{"compound": "Cu2HgSiTe2Se2", "space_group": "C2", "method": "Boltzmann equation in r2SCAN+rVV10", "relative coherence contribution to the lattice thermal conductivity at 300 K (dispersion-corrected r2SCAN) [%]": 5.69, "κ_L anisotropy (max/min) at 300 K from the r²SCAN phonon BTE": 1.47, "lowest directional κ_L at 300 K (r2SCAN, phonon BTE) [W m⁻¹ K⁻¹]": 1.18, "mean relative phonon linewidth at 300 K (dispersion-corrected r2SCAN) [%]": 3.2, "average κ_L at 300 K (BTE, r2SCAN) [W m⁻¹ K⁻¹]": 1.53}
{"compound": "copper gallium ditelluride (CuGaTe2)", "space_group": "I-42d", "system": "temperature: 300", "method": "Boltzmann equation in PET-MAD, on a structure that the potential relaxed and DFT didn't", "mean lattice thermal conductivity κ_L at 300 K (BTE, machine learning potential) [W m⁻¹ K⁻¹]": 12.10, "largest principal value of the lattice thermal conductivity tensor at 300 K (machine learning interatomic potential, phonon BTE) [W m⁻¹ K⁻¹]": 12.19, "phonon thermal conductivity κ_ph in the direction where it is lowest, from the Boltzmann equation with an ML potential at 300 K [W m⁻¹ K⁻¹]": 11.94, "MLIP-based Boltzmann-transport lattice thermal conductivity anisotropy (highest/lowest direction) at 300 K": 1.02, "κ_L,avg (300 K, isotopically pure, BTE, MLIP) [W m⁻¹ K⁻¹]": 12.37, "average phonon broadening relative to mode frequency at 300 K from the BTE with a machine-learning force field [%]": 0.97, "experiment": "thermal conductivity 0.064 W/(cm K), or 6.4 W/(m K) (chalcopyrite)"}
{"compound": "CuAlSeS", "space_group": "I212121", "system": "temperature: 300", "method": "Boltzmann equation in PET-MAD, on a structure that the potential relaxed and DFT didn't", "mean lattice thermal conductivity κ_L at 300 K (BTE, machine learning potential) [W m⁻¹ K⁻¹]": 4.52, "largest principal value of the lattice thermal conductivity tensor at 300 K (machine learning interatomic potential, phonon BTE) [W m⁻¹ K⁻¹]": 4.57, "phonon thermal conductivity κ_ph in the direction where it is lowest, from the Boltzmann equation with an ML potential at 300 K [W m⁻¹ K⁻¹]": 4.50, "MLIP-based Boltzmann-transport lattice thermal conductivity anisotropy (highest/lowest direction) at 300 K": 1.02, "κ_L,avg (300 K, isotopically pure, BTE, MLIP) [W m⁻¹ K⁻¹]": 4.56, "average phonon broadening relative to mode frequency at 300 K from the BTE with a machine-learning force field [%]": 2.87}
{"compound": "Cd3Zn2TeSe4", "space_group": "C2", "method": "r2SCAN+rVV10", "formation energy [eV per atom]": -0.71}